Computed values

gaseous bis(benzene)molybdenum (Mo(C6H6)2), Mo atom (bonded to 12 C), isolated molecule; r2SCAN ΔSCF on r2SCAN+rVV10 geometries (remark: its lab check passed, but lacked some of these elements; less sure for a transition metal in a compound); core-level Mo 3d5/2 binding-energy shift (relative to Mo bonded to 6 C in gaseous hexacarbonylmolybdenum): -2.42 eV; initial-state part of the Mo 3d5/2 shift (relative to Mo bonded to 6 C in gaseous hexacarbonylmolybdenum): -2.19 eV; final-state (screening) part of the Mo 3d5/2 shift (relative to Mo bonded to 6 C in gaseous hexacarbonylmolybdenum): -0.23 eV
AlNaSi (P4/nmm), r2SCAN structure; PBEsol; specific Sharvin conductance, (001) plane: 0.0284 ×10¹⁵ S/m²; specific Sharvin conductance, (100) plane: 0.153 ×10¹⁵ S/m²; specific Sharvin conductance, (110) plane: 0.170 ×10¹⁵ S/m²; specific Sharvin conductance, (101) plane: 0.135 ×10¹⁵ S/m²; specific Sharvin conductance, (111) plane: 0.158 ×10¹⁵ S/m²